r²SCAN gives NiVN (P4/nmm) a bulk modulus of 217 GPa. r²SCAN predicts that GdRh3 (P63/mmc) has a density of 11.21 g/cm³, an energy above competing phases of -12 meV/atom, a cohesive energy of 5.65 eV/atom and a states at Fermi level of 0.83 per eV per atom. r²SCAN gives V4WGaC4 (P-6m2) a net magnetic moment of 0.0 μB per atom. DD-r²SCANH gives BN (R3m) an excess of the least direct gap over the band gap by DD-r2SCANH of 2.29 eV.